Within hybrid DFT (HSE06), the Mo 3d5/2 core level of MoAl3 (C2/m, #12) is found to have a Fermi-referenced EB of 226.09 eV.
The Sb 3d5/2 core level of In4SbAs3 (P-43m, #215) was studied in hybrid DFT (HSE06), where its Fermi-referenced EB equals 524.53 eV.